DFT results

Sr2CuZnGa2 (#72) by r2SCAN => interband ε2 (0.5 eV) 39, interband ε2 (0.75 eV) 19, interband ε2 (1 eV) 18, interband ε2 (1.25 eV) 15, interband ε2 (1.5 eV) 14, interband ε2 (2 eV) 21
Ba2Au4AlGe3 (#115) by r2SCAN => interband ε2 (0.5 eV) 42, interband ε2 (0.75 eV) 38, interband ε2 (1 eV) 24, interband ε2 (1.25 eV) 19, interband ε2 (1.5 eV) 18, interband ε2 (2 eV) 15
EuAg4Sb2 (R-3m) by r2SCAN => interband ε2 (0.5 eV) 15, interband ε2 (0.75 eV) 11, interband ε2 (1 eV) 9.1, interband ε2 (1.25 eV) 8.1, interband ε2 (1.5 eV) 9.5, interband ε2 (2 eV) 21
LaMgIr (#62) by r2SCAN => interband ε2 (3 eV) 16, interband ε2 (5 eV) 7.5
La6In5Al (#71) by r2SCAN => interband ε2 (0.5 eV) 12, interband ε2 (0.75 eV) 32, interband ε2 (1 eV) 54, interband ε2 (1.25 eV) 47, interband ε2 (1.5 eV) 36, interband ε2 (2 eV) 21
Sr2Cu4AgSb3 (#115) by r2SCAN => interband ε2 (3 eV) 13, interband ε2 (5 eV) 6.6
Ta2AlB (P63/mmc) by r2SCAN => interband ε2 (0.5 eV) 24, interband ε2 (0.75 eV) 21, interband ε2 (1 eV) 24, interband ε2 (1.25 eV) 26, interband ε2 (1.5 eV) 21, interband ε2 (2 eV) 15
Sr2CaSnN (#123) by r²SCAN+rVV10 => interband ε2 (0.5 eV) 16, interband ε2 (0.75 eV) 16, interband ε2 (1 eV) 9.5, interband ε2 (1.25 eV) 3.6, interband ε2 (1.5 eV) 2.0, interband ε2 (2 eV) 1.9
ScPd6Sn2 (C2/m) by r2SCAN => interband ε2 (3 eV) 12, interband ε2 (5 eV) 7.5
YCu2GeSi (#107) by r2SCAN => interband ε2 (3 eV) 14, interband ε2 (5 eV) 9.3
Ba2Ir3CuSb4 (#115) by r2SCAN => interband ε2 (0.5 eV) 50, interband ε2 (0.75 eV) 42, interband ε2 (1 eV) 27, interband ε2 (1.25 eV) 20, interband ε2 (1.5 eV) 16, interband ε2 (2 eV) 9.7
Ta7Mo (R-3m) by r2SCAN => interband ε2 (3 eV) 17, interband ε2 (5 eV) 15